DFT results

PET-OMAD-S (machine-learned potential) run on PtAu4 in I4/m finished: cell volume per atom = 16.5 Å^3/atom
MACE-MPA-0 (machine-learned potential) run on CsYRuH6 in F-43m finished: softest optical mode frequency at q = 0 (negative if unstable) = -143.0 cm^-1
OFR2 run on Al6PAs5 in C222 finished: electron effective mass m* = 0.32 m_0
rVV10 run on CaPb2BrCl5 in Cm finished: theoretical band gap Eg = 3.49 eV